First-principles data

## ScV2O6 (Cm)
r2SCAN+U results
average on-site force constant of Sc: 184 N/m
average on-site force constant of V: 615 N/m
average on-site force constant of O: 241 N/m

## tetragonal HfZrSi₂O₈ (I-4m2, tetragonal), absolute temperature 600 K
r2SCAN results
a-axis lattice thermal conductivity: 8.0 W m⁻¹ K⁻¹
κL along b: 8.0 W m⁻¹ K⁻¹
c-axis lattice thermal conductivity: 8.7 W m⁻¹ K⁻¹

## tetragonal titanium diantimonide (I4/mcm, tetragonal), conduction electrons
HSE06 with spin–orbit coupling results
thermopower at 300 K for a doping level of 1e+18 cm⁻³: -18 uV/K
thermopower at 300 K for a doping level of 1e+19 cm⁻³: -19 uV/K
thermopower at 300 K for a doping level of 1e+20 cm⁻³: -19 uV/K
thermopower at 300 K for a doping level of 1e+21 cm⁻³: -20 uV/K

## tetragonal silver copper manganese sulfide AgCu₂MnS₄ (I-42m, tetragonal), absolute temperature 300 K
r2SCAN results
median heat-carrier MFP: 26 nm
median group velocity vg of the heat carriers: 1.8 km s⁻¹
median lifetime of heat-carrying phonons: 13 ps

## tetragonal Ba₄BiPO (I4mm, tetragonal)
r2SCAN+rVV10 and r2SCAN results
remark: signs depend on the cell's orientation
piezoelectric stress coefficient e15: -0.05 C/m²
piezoelectric stress coefficient e31: -0.04 C/m²
piezoelectric stress coefficient e33: 0.23 C/m²

## Hf2Ge (I4/mcm)
r2SCAN results
root-mean-square displacement of Hf along one axis at 0 K: 0.029 angstrom
root-mean-square displacement of Ge along one axis at 0 K: 0.036 angstrom

## FeB-type YNi (Pnma)
r2SCAN results
electron-phonon interaction constant λel-ph: 0.37
relative contribution of the three lowest phonon branches to λ: 31 %
superconducting Tc: 0.12 K
anisotropic superconducting transition temperature: 0.13 K
Tc (McMillan): 0.15 K
Tc (Allen-Dynes): 0.15 K

## tetragonal YSc(AsO₄)₂ (I-4m2, tetragonal)
HSE06 results
electronic contribution to the dielectric constant: 3.40
index of refraction (n): 1.84
birefringence: 0.130
sub-bandgap reflectance: 0.088
electronic polarisability: 15.7 Å³ per formula unit

## orthorhombic magnesium zirconium nitride MgZrN₂ (Pnma, orthorhombic), hole carriers
HSE06 with spin–orbit coupling results
thermopower at 600 K for a doping level of 1e+18 cm⁻³: 534 uV/K
thermopower at 600 K for a doping level of 1e+19 cm⁻³: 338 uV/K
thermopower at 600 K for a doping level of 1e+20 cm⁻³: 157 uV/K
thermopower at 600 K for a doping level of 1e+21 cm⁻³: 60 uV/K

## triclinic Pb₂B₂O₅ (P1, triclinic), hole carriers
r2SCAN with spin–orbit coupling results
remark: The holes are so heavy that they may hop rather than move in bands, which the calculation assumes
maximum PF/τ at 300 K: 5.5 ×10¹⁰ W/(m K² s)
maximum PF/τ at 600 K: 4.8 ×10¹⁰ W/(m K² s)
maximum PF/τ at 900 K: 4.7 ×10¹⁰ W/(m K² s)

## monoclinic RbCO₂N₅ (Cc, monoclinic)
r2SCAN results
remark: signs depend on the cell's orientation
lattice contribution to the linear electro-optic coefficient r11: -1.50 pm/V
lattice contribution to the linear electro-optic coefficient r23: 1.51 pm/V
lattice contribution to the linear electro-optic coefficient r31: 1.33 pm/V
lattice contribution to the linear electro-optic coefficient r42: 0.70 pm/V
lattice contribution to the linear electro-optic coefficient r21: 0.62 pm/V
lattice contribution to the linear electro-optic coefficient r51: -0.87 pm/V

## 2H-chromium disulfide
HSE06 results
electronic contribution to the dielectric constant: 19.6
index of refraction (n): 4.43
birefringence: 2.707
sub-bandgap reflectance: 0.399
electronic polarisability: 10.5 Å³ per formula unit

## tetragonal barium titanium oxide Ba₃TiO₅ (I4/mcm, tetragonal), hole carriers
HSE06 with spin–orbit coupling results
thermopower at 900 K for a doping level of 1e+18 cm⁻³: 822 uV/K
thermopower at 900 K for a doping level of 1e+19 cm⁻³: 624 uV/K
thermopower at 900 K for a doping level of 1e+20 cm⁻³: 425 uV/K
thermopower at 900 K for a doping level of 1e+21 cm⁻³: 224 uV/K

## hexagonal intermetallic ThCoGa (P-62m, hexagonal)
r2SCAN results
⟨v_F²⟩^(1/2): 0.33 ×10⁶ m/s
ħω_ln: 12 meV
α²F(ω)/ω-weighted RMS phonon energy: 14 meV
electron-phonon coupling constant λ times mean square phonon energy: 97 meV²
phonon energy ħω where cumulative λ(ω) reaches λ/2: 13 meV
maximum phonon energy: 31 meV

## PrZn2Al2 (I4/mmm)
r2SCAN results
ωp (E ∥ a): 5.3 eV
ωp (E ∥ c): 3.8 eV

## Mg2GaSbN4 (Pmn21)
r2SCAN results
remark: signs depend on the cell's orientation
electronic EO coefficient r33^el: -0.01 pm/V
electronic EO coefficient r13^el: 0.00 pm/V
electronic EO coefficient r23^el: -0.35 pm/V
electronic EO coefficient r51^el: 0.00 pm/V
electronic EO coefficient r42^el: -0.32 pm/V